At the HSE12 level, L12 Al3Y (Pm-3m, No. 221) shows a density of states within about 0.2 eV of the Fermi energy of 0.241 states/eV per atom and a Fermi-surface average of v_F of 9.976 10⁵ m/s. According to r2SCAN, wolframite-type InO4V (P2/c, No. 13) (+3% biaxial strain parallel to (001)) has a calculated energy band gap of 1.97 eV.